DFT results

DFT (r2SCAN) gives an interstitial Ta atom (Ta_i) in monoclinic hafnia (charge -1) a QTAIM charge of a single Hf atom 4.9 Å away from the defect centre of 2.62 e.